Calculated properties

* acetylacetone (enol) adsorbed on Cu(100), with half a layer of Cl in fourfold hollows (c(2×2)), 0.99 intact molecules per nm²: r²SCAN+rVV10 min. nonbonded d(C···Cl), C in adsorbate, Cl in surface 3.37 angstrom